First-principles data

Within DFT (r2SCAN), the point defect V_Al× in BABF (BaAl(BO3)F2) in P-62c (Al-rich) is found to have a ΔE_f of 12.85 eV.